lanthanum yttrium silicide (LaYSi) (I4/mmm), (100) facet, 4.4-Å-thick slab by DFT (PBEsol) => density of states within about 0.2 eV of the Fermi level 1.409 states/eV per atom